Computed values

Task: estimate the MS2 result for a neutral Se-on-Sn antisite defect (SeSn) in trigonal ZrSnS3Se [P3m1] (24-atom supercell, referenced to the pure elements) (remark: doubtful: it includes the strain energy of another functional's geometry).
Answer: ΔEf 2.2 eV

Q: What does PBE+D3 give for the (100) tetragonal Ga3N2As surface [I-4m2] (slab thickness = 5.3 Å) (remark: doubtful: it includes the strain energy of another functional's geometry)?
A: The surface energy is 1.1 J m-2.

Task: estimate the PET-OMAD-S (machine-learned potential) result for Hf on the Zr site (HfZr) in cubic Ba2ZrTiO6 [Fm-3m] (1 of 4 replaced).
Answer: substitution energy -0.3 eV

Q: What does DFT (r2SCAN) give for a (001) film of Pb (about 7 Å thick, with Bi for the outermost Pb)?
A: The density of states within about 0.2 eV of the Fermi energy is 0.597 states/eV per atom.

Q: What does revPBE give for the (111) surface of Mn3Ge [Pm-3m] (10.4 Å film)?
A: The net spin moment is 1.4 μ_B/atom.

Task: estimate the PBE0@PBE result for monoclinic Bi2SeS2 [Pm].
Answer: computed energy band gap 1.5 eV

Q: What does PBE+D3(BJ) give for monoclinic CdZn5S4Se2 [Cm] (remark: doubtful: it includes the strain energy of another functional's geometry)?
A: The formation enthalpy is -0.8 eV atom⁻¹.

Q: What does rev-vdW-DF2 give for the (001) monoclinic ordered TiGe0.5Si1.5 surface [P2/c] (slab thickness = 4.3 Å)?
A: The work function Φ is 4.2 eV.

Task: estimate the DFT (PBE) result for tetragonal SnIrO4 [I41md] (remark: doubtful).
Answer: density of states within about 0.4 eV of the Fermi energy 0.401 states/eV per atom

Q: What does DFT (LDA) give for Li2La2Si3 [Cmcm] (remark: doubtful: it includes the strain energy of another functional's geometry)?
A: The formation enthalpy is -0.7 eV atom⁻¹.

Q: What does DFT (PBEsol) give for the (001) tetragonal CoAl4 surface [I4/m] (slab thickness = 3.8 Å)?
A: The mean nearest-neighbour distance is 2.503 angstrom, the slab thickness d between the centres of the outermost atoms is 2.156 angstrom and the closest atom–atom distance is 2.503 angstrom.

Q: What does DFT (PBE) give for the (11-20) rhombohedral Pb3CdTe4 surface [R-3m] (slab thickness = 11.2 Å)?
A: The computed direct gap Eg,dir is 0.601 eV.

Q: What does DFT (r2SCAN) give for the (001) tetragonal YSc4N5 surface [I4/m] (slab thickness = 9.1 Å)?
A: The electron affinity χ is 2.9 eV.

Q: What does PET-OMat-S (machine-learned potential) give for the (11-20) rhombohedral CoFe surface [R-3m] (slab thickness = 8.9 Å)?
A: The surface energy is 2.4 J m-2.

Q: What does SevenNet-0 (machine-learned potential) give for the (110) tetragonal FePtGa2 surface [P4/mmm] (slab thickness = 8.4 Å)?
A: The surface energy is 0.9 J m-2.

Q: What does TPSS give for InGaSe2 [P2/m]?
A: The density of states within about 0.4 eV of the Fermi energy is 0.368 states/eV per atom.